crystal  symmetry  system  theory  remark  result  experimental value
Sc2SbAs  R-3m  (10-14) surface, slab: large  BEEF-vdW, on RPBE's structures  -  adsorption energy of O by BEEF-vdW -0.46 eV  -
Al8Ga5Li3MgN16Sr3  P1, #1  -  HSE06  -  calculated least direct gap 3.43 eV; calculated band gap with spin-orbit coupling 3.31 eV  -
Au3AsS3  R3c  -  r2SCAN  -  volume 22.2 Å³ per atom  -
zinc-blende GaAs  F-43m  -  r2SCAN  -  density 5.28 g/cm³; energy above competing phases -454 meV/atom; cohesive energy 3.31 eV/atom  density = 5.32 g/cm³ (semi-insulating), cohesive energy = 3.34 eV per atom (zincblende)
GeO6Ta2  C2/c, #15  -  HSE06  -  calculated band gap 3.46 eV  -
O6Sc2W  P2/c, #13  -  r2SCAN  -  magnetic moment 0.00 μB per atom  -
AlInRh2  P4/mmm, #123  (001) face  r2SCAN  on (001), next to Rh  energy of H2's fragments side by side in r2SCAN -0.39 eV  -
Fe4Si  R-3m  -  r2SCAN  -  magnetic moment 1.94 μB per atom  -
Ge5Se4Te  C2/m, #12  -  r2SCAN  -  bulk modulus 52 GPa  -
Ba2O12Re2W  C2/c, #15  -  PBEsol  -  formation energy -2.27 eV per atom  -
HfO3Rb2  Cmcm, #63  -  HSE06  -  calculated band gap 5.05 eV  -
Cd2Ge4MgN8Zn  P1, #1  -  HSE06+D3  -  formation energy -0.30 eV per atom  -